Formula  System  Method  Remark  Isotropic ⁶⁷Zn hyperfine coupling a [MHz]  Axial ⁶⁷Zn hyperfine coupling b (A∥ = a + 2b) [MHz]
tetragonal rutile tin dioxide  defect pair of zinc at the tin position and niobium at the tin position, charge 0, spin 1/2, about Cs symmetry, nucleus: Zn with 5 O at 2.00 to 2.27 Å, part of the defect, 2.27 Å from the atom with the most spin  DD-PBE0 on HSE06 geometries  the isotropic part lacks core polarization  -5.00  -0.19
zinc oxide  tellurium at the oxygen position, charge +1, spin 1/2, about C1 symmetry, nucleus: Zn with 3 O at 1.94 to 1.95 Å and 1 Te at 2.64 Å, 2.64 Å from the atom with the most spin  DD-PBE0 on HSE06 geometries  the isotropic part lacks core polarization  -33.5  6.31